At the r²SCAN+rVV10 level, Y2B3C2 in Cmmm shows a formation enthalpy of -0.6 eV atom⁻¹.
At the r²SCAN level, Sc4N3H in No. 221 shows a volumetric mass density of 4.07 g/cm3, an energy relative to competing phases of 143 meV atom⁻¹, an E_coh of 5.75 eV atom⁻¹ and a DOS(EF) of 0.45 per eV per atom.